Calculated properties

## BiAuS (space group P1, triclinic)
PET-OMat-S (machine-learned potential) results
Hill-averaged shear modulus GH: 8.36 GPa
E_Hill: 22.63 GPa
VRH Poisson's ratio: 0.353
longitudinal wave velocity of the polycrystalline aggregate: 2.079 km s⁻¹
S-wave velocity of the polycrystalline material: 0.991 km s⁻¹
Debye temperature ΘD from the average sound velocity: 108.7 K

## ZrSnSSe3 (space group P21/m, monoclinic)
PET-OMAD-S+D3(BJ) (machine-learned potential) results
Hill-averaged shear modulus GH: 25.44 GPa
E_Hill: 63.85 GPa
VRH Poisson's ratio: 0.255

## Zn4Hg3CdSe8 (space group P3m1, trigonal)
DFT (PBEsol) results
Hill-averaged shear modulus GH: 19.20 GPa
E_Hill: 51.71 GPa
elastic modulus C11: 79.75 GPa
elastic modulus C12: 44.27 GPa
elastic modulus C13: 39.63 GPa
elastic modulus C33: 102.0 GPa

## GaAlAu2O4 (space group R-3m, rhombohedral)
MACE-MPA-0+D3(BJ) (machine-learned potential) results
Hill-averaged shear modulus GH: 61.87 GPa
E_Hill: 164.5 GPa
elastic modulus C11: 247.2 GPa
elastic modulus C12: 104.0 GPa
elastic modulus C13: 92.07 GPa
elastic modulus C33: 401.1 GPa

## Hg8Se3Te5 (space group P3m1, trigonal)
Stillinger-Weber (force field) results
Hill-averaged shear modulus GH: 15.67 GPa
E_Hill: 42.16 GPa
elastic modulus C11: 67.60 GPa
elastic modulus C12: 36.19 GPa
elastic modulus C13: 32.60 GPa
elastic modulus C33: 70.77 GPa

## GaLa3 (space group P4/mmm, tetragonal)
PET-OMat-S (machine-learned potential) results
Hill-averaged shear modulus GH: 18.07 GPa
E_Hill: 46.21 GPa
elastic modulus C11: 54.95 GPa
elastic modulus C12: 27.94 GPa
elastic modulus C13: 27.52 GPa
elastic modulus C33: 41.14 GPa

## Fe5Sn4Si (space group P4/mmm)
PET-OMat-S (machine-learned potential) results
Hill-averaged shear modulus GH: 36.98 GPa
E_Hill: 99.88 GPa
elastic modulus C11: 182.7 GPa
elastic modulus C12: 45.75 GPa
elastic modulus C13: 90.68 GPa
elastic modulus C33: 196.1 GPa

## MnPt5 (space group Cmmm)
MACE-MPA-0 (machine-learned potential) results
Hill-averaged shear modulus GH: 76.76 GPa
E_Hill: 207.5 GPa
VRH Poisson's ratio: 0.352
longitudinal wave velocity of the polycrystalline aggregate: 4.250 km s⁻¹
S-wave velocity of the polycrystalline material: 2.033 km s⁻¹
Debye temperature ΘD from the average sound velocity: 273.8 K

## Ni8Pt (space group I4/mmm, tetragonal)
EAM (force field) results
Hill-averaged shear modulus GH: 80.72 GPa
E_Hill: 212.7 GPa
elastic modulus C11: 326.1 GPa
elastic modulus C12: 92.22 GPa
elastic modulus C13: 164.4 GPa
elastic modulus C33: 256.3 GPa

## GaYCl6 (space group Fm-3m, cubic)
DFT (r2SCAN) results
Hill-averaged shear modulus GH: 21.47 GPa
E_Hill: 55.63 GPa
elastic modulus C11: 104.8 GPa
elastic modulus C12: 15.69 GPa
elastic modulus C44: 12.54 GPa

## Ca4In4AsP3 (space group Pm)
PET-OMAD-S (machine-learned potential) results
Hill-averaged shear modulus GH: 20.69 GPa
E_Hill: 54.14 GPa
VRH Poisson's ratio: 0.308
longitudinal wave velocity of the polycrystalline aggregate: 4.137 km s⁻¹
S-wave velocity of the polycrystalline material: 2.179 km s⁻¹
Debye temperature ΘD from the average sound velocity: 248.1 K

## AlPt6Co (space group P4/mmm, tetragonal)
PET-OMat-S (machine-learned potential) results
Hill-averaged shear modulus GH: 74.23 GPa
E_Hill: 199.6 GPa
elastic modulus C11: 284.3 GPa
elastic modulus C12: 179.5 GPa
elastic modulus C13: 178.1 GPa
elastic modulus C33: 287.2 GPa

## IrSeF (space group P3m1, trigonal), in the IrSF lattice
r²SCAN+D3(BJ) results
Hill-averaged shear modulus GH: 40.07 GPa
E_Hill: 106.2 GPa
elastic modulus C11: 230.4 GPa
elastic modulus C12: 95.80 GPa
elastic modulus C13: 71.81 GPa

## Rh2Al2WNb (space group Imm2, orthorhombic)
SevenNet-l3i5 (machine-learned potential) results
Hill-averaged shear modulus GH: 69.08 GPa
E_Hill: 188.0 GPa
VRH Poisson's ratio: 0.360
longitudinal wave velocity of the polycrystalline aggregate: 5.650 km s⁻¹
S-wave velocity of the polycrystalline material: 2.639 km s⁻¹
Debye temperature ΘD from the average sound velocity: 358.9 K

## GeSi8C (space group R3m, rhombohedral), in the SnSi8C lattice
PET-MAD-S 1.6 (machine-learned potential) results
Hill-averaged shear modulus GH: 55.53 GPa
E_Hill: 133.6 GPa
elastic modulus C11: 143.1 GPa
elastic modulus C12: 43.45 GPa
elastic modulus C13: 28.73 GPa
elastic modulus C33: 189.5 GPa

## HfTi2S6 (space group P-31m)
r²SCAN+D3(BJ) results
Hill-averaged shear modulus GH: 30.24 GPa
E_Hill: 73.38 GPa
elastic modulus C11: 157.5 GPa
elastic modulus C12: 31.68 GPa
elastic modulus C13: 9.63 GPa

## Zn3InGaSe6 (space group R3)
SevenNet-0 (machine-learned potential) results
Hill-averaged shear modulus GH: 17.11 GPa
E_Hill: 44.13 GPa
elastic modulus C11: 58.17 GPa
elastic modulus C12: 26.43 GPa
elastic modulus C13: 19.20 GPa
elastic modulus C33: 68.97 GPa

## Ni8PtCo2 (space group C2/m, monoclinic)
EAM (force field) results
Hill-averaged shear modulus GH: 76.30 GPa
E_Hill: 201.8 GPa
VRH Poisson's ratio: 0.323
longitudinal wave velocity of the polycrystalline aggregate: 5.231 km s⁻¹
S-wave velocity of the polycrystalline material: 2.678 km s⁻¹
Debye temperature ΘD from the average sound velocity: 400.4 K

## HgCu2GeTe4 (space group Aem2, orthorhombic)
PET-MAD-S 1.6 (machine-learned potential) results
Hill-averaged shear modulus GH: 16.72 GPa
E_Hill: 44.88 GPa
maximum zone-centre phonon frequency ω_max of the modelled cell: 201.9 1/cm
energy relative to the I-42m ordering: 53.68 meV per atom
VRH Poisson's ratio: 0.342
longitudinal wave velocity of the polycrystalline aggregate: 3.274 km s⁻¹

## InNbTaB (space group P-3m1, trigonal), in the TaNbInC lattice
MACE-MPA-0 (machine-learned potential) results
Hill-averaged shear modulus GH: 73.84 GPa
E_Hill: 194.5 GPa
elastic modulus C11: 262.2 GPa
elastic modulus C12: 132.0 GPa
elastic modulus C13: 131.6 GPa
elastic modulus C33: 279.0 GPa

## ZnKRbSe (space group F-43m, cubic), in the RbKZnTe lattice
DFT (PBEsol) results
Hill-averaged shear modulus GH: 5.77 GPa
E_Hill: 14.45 GPa
elastic modulus C11: 18.24 GPa
elastic modulus C12: 5.43 GPa
elastic modulus C44: 5.38 GPa

## CrW4Nb5 (space group P4/mmm, tetragonal)
SevenNet-l3i5 (machine-learned potential) results
Hill-averaged shear modulus GH: 48.36 GPa
E_Hill: 136.0 GPa
elastic modulus C11: 316.6 GPa
elastic modulus C12: 207.1 GPa
elastic modulus C13: 206.7 GPa
elastic modulus C33: 301.0 GPa

## Pd8Ta (space group I4/mmm, tetragonal)
EAM (force field) results
Hill-averaged shear modulus GH: 33.05 GPa
E_Hill: 93.11 GPa
elastic modulus C11: 227.0 GPa
elastic modulus C12: 108.2 GPa
elastic modulus C13: 168.8 GPa
elastic modulus C33: 196.3 GPa

## Ag2SrF8 (space group I422, tetragonal)
PET-MAD-S 1.6 (machine-learned potential) results
Hill-averaged shear modulus GH: 10.54 GPa
E_Hill: 28.44 GPa
elastic modulus C11: 37.15 GPa
elastic modulus C12: 27.34 GPa
elastic modulus C13: 24.46 GPa
elastic modulus C33: 61.54 GPa

## Ga3MnSr (space group Pm-3m, cubic)
DFT (PBEsol) results
Hill-averaged shear modulus GH: 38.72 GPa
E_Hill: 97.77 GPa
maximum spin magnetic moment on a single atom: 1.158 μB
VRH Poisson's ratio: 0.263
longitudinal wave velocity of the polycrystalline aggregate: 4.536 km s⁻¹
S-wave velocity of the polycrystalline material: 2.574 km s⁻¹

## AlIrTiMg (space group F-43m, cubic)
PET-OMat-S (machine-learned potential) results
Hill-averaged shear modulus GH: 68.07 GPa
E_Hill: 177.1 GPa
elastic modulus C11: 195.9 GPa
elastic modulus C12: 124.8 GPa
elastic modulus C44: 105.0 GPa
VRH Poisson's ratio: 0.301

## CaGeTe2 (space group Imma)
PET-OMAD-S (machine-learned potential) results
Hill-averaged shear modulus GH: 27.15 GPa
E_Hill: 67.82 GPa
maximum zone-centre phonon frequency ω_max of the modelled cell: 213.1 1/cm
energy relative to the R-3m ordering: -12.99 meV per atom
VRH Poisson's ratio: 0.249
longitudinal wave velocity of the polycrystalline aggregate: 3.909 km s⁻¹

## Mo5Ti2 (space group R-3m, rhombohedral)
EAM (force field) results
Hill-averaged shear modulus GH: 95.47 GPa
E_Hill: 246.6 GPa
elastic modulus C11: 331.7 GPa
elastic modulus C12: 134.4 GPa
elastic modulus C13: 126.6 GPa
elastic modulus C33: 333.8 GPa

## NiCoIr5Fe3 (space group Pm, monoclinic)
PET-OMat-S (machine-learned potential) results
Hill-averaged shear modulus GH: 124.5 GPa
E_Hill: 306.2 GPa
VRH Poisson's ratio: 0.230
longitudinal wave velocity of the polycrystalline aggregate: 4.709 km s⁻¹
S-wave velocity of the polycrystalline material: 2.789 km s⁻¹
Debye temperature ΘD from the average sound velocity: 391.9 K

## BiAg3Se4 (space group I-42m, tetragonal)
PET-OMat-S (machine-learned potential) results
Hill-averaged shear modulus GH: 9.02 GPa
E_Hill: 25.32 GPa
energy relative to the Pc phase: -26.14 meV per atom
VRH Poisson's ratio: 0.404
longitudinal wave velocity of the polycrystalline aggregate: 3.047 km s⁻¹
S-wave velocity of the polycrystalline material: 1.222 km s⁻¹

## SrCaFeGeO6 (space group P42/mmc)
PET-OMat-S (machine-learned potential) results
Hill-averaged shear modulus GH: 87.94 GPa
E_Hill: 215.2 GPa
maximum zone-centre phonon frequency ω_max of the modelled cell: 722.0 1/cm
energy relative to the F-43m ordering: -1.623 meV per atom
VRH Poisson's ratio: 0.224
longitudinal wave velocity of the polycrystalline aggregate: 6.982 km s⁻¹

## Cd2Hg2S2TeSe (space group P1, triclinic)
PET-OMAD-S (machine-learned potential) results
Hill-averaged shear modulus GH: 14.11 GPa
E_Hill: 38.72 GPa
maximum zone-centre phonon frequency ω_max of the modelled cell: 270.4 1/cm
energy relative to the R3m ordering: -6.800 meV per atom
VRH Poisson's ratio: 0.372
longitudinal wave velocity of the polycrystalline aggregate: 3.234 km s⁻¹